First-principles data

Within HSE06, BaSiN2 (Cmce) (temperature: 300) is found to have a largest eigenvalue of the κ_l tensor at room temperature (HSE06 + BTE) of 8.78 W m⁻¹ K⁻¹, an isotopically pure mean κ_L at room temperature (HSE06, BTE) of 6.83 W m⁻¹ K⁻¹, a four-phonon scattering fraction for heat-carrying phonons at room temperature (BTE, HSE06) of 6.0 %, a thermal-conductivity-weighted median phonon mean free path at room temperature from HSE06 BTE calculations of 21.1 nm, a lattice contribution to the a-axis thermal conductivity at room temperature (HSE06 + BTE) of 8.78 W m⁻¹ K⁻¹ and a lattice thermal conductivity along the b axis at room temperature from the Boltzmann transport equation with HSE06 of 3.15 W m⁻¹ K⁻¹.
Cs4HfO4 (P21/c) (gap: own, wavelength: 532, thickness: 500) was studied in r²SCAN with independent particles and r²SCAN's gap, at 532 nm, where its refractive index at 532 nm (for photon energies below the direct gap) equals 1.86 and its birefringence at 532 nm (if below the direct band gap) equals 0.024.
LaOSbZn (P4/nmm) was studied in Meep, on r²SCAN with the gap of HSE06, where its wire-grid extinction ratio (ER) at λ = 365 nm equals 42.1 dB and its transmission of the wire grid at 365 nm equals 51 %.
BNb2Ru6 (Fm-3m) was studied in r2SCAN, where its net magnetic moment μ equals 0.00 μ_B/atom.
C2NbTa3 (P3m1) was studied in r2SCAN, where its K_0 equals 263 GPa.
pyrite-type MgSe2 (Pa-3) was studied in r2SCAN, where its density ρ equals 4.48 g/cm³, its energy above the lowest-energy combination of other phases equals -11 meV atom⁻¹ and its E_coh per atom equals 3.25 eV per atom.
HfLiNaO3 (C2/c) was studied in r2SCAN, where its K_0 equals 110 GPa.
Al2Nb (Pnma) was studied in r2SCAN, where its net magnetic moment μ equals 0.00 μ_B/atom.